r²SCAN run on HfCoAl2 (space group Cmcm) finished: calculated band gap in the presence of spin-orbit coupling = 0.00 eV
r²SCAN run on TaFe4Sn (space group F-43m) finished: calculated band gap in the presence of spin-orbit coupling = 0.00 eV
r²SCAN run on HfNbB₄ (hafnium niobium boride) (space group Immm, orthorhombic) finished: calculated band gap in the presence of spin-orbit coupling = 0.00 eV
r²SCAN run on Ti₉W₄Co intermetallic (space group P6₃/mmc, hexagonal) finished: calculated band gap in the presence of spin-orbit coupling = 0.00 eV
r²SCAN run on NpMn₂ intermetallic (space group Fd-3m, cubic) finished: calculated band gap in the presence of spin-orbit coupling = 0.00 eV
r²SCAN run on Hf₂PdH₂ (hafnium palladium hydride) (space group I4/mmm, tetragonal) finished: calculated band gap in the presence of spin-orbit coupling = 0.00 eV
r²SCAN run on YbGa₆ intermetallic (space group P4/nbm, tetragonal) finished: calculated band gap in the presence of spin-orbit coupling = 0.00 eV
r²SCAN run on La₂PtAu₃Zn₄ intermetallic (space group P-4m2, tetragonal) finished: calculated band gap in the presence of spin-orbit coupling = 0.00 eV
r²SCAN run on ScCuAu₄Zn₂ intermetallic (space group R-3m, rhombohedral) finished: calculated band gap in the presence of spin-orbit coupling = 0.00 eV
HSE run on NiPd₂Te₆ (nickel palladium telluride) (space group C2/m, monoclinic) finished: calculated band gap in the presence of spin-orbit coupling = 0.00 eV
r²SCAN run on TiWTc intermetallic (space group Cmcm, orthorhombic) finished: calculated band gap in the presence of spin-orbit coupling = 0.00 eV
HSE run on La₅InSe₄ (lanthanum indium selenide) (space group I4/m, tetragonal) finished: calculated band gap in the presence of spin-orbit coupling = 0.00 eV
r²SCAN run on Zr2Rh3Sn2 (space group R3m) finished: calculated band gap in the presence of spin-orbit coupling = 0.00 eV
HSE run on Sc₅GaTe₄ (scandium gallium telluride) (space group I4/m, tetragonal) finished: calculated band gap in the presence of spin-orbit coupling = 0.00 eV
r²SCAN run on NiPt9Ga2 (space group P4/mmm) finished: calculated band gap in the presence of spin-orbit coupling = 0.00 eV
r²SCAN+rVV10 run on Cs₄Y₃USe₈ (cesium yttrium uranium selenide) (space group R-3m, rhombohedral) finished: calculated band gap in the presence of spin-orbit coupling = 0.00 eV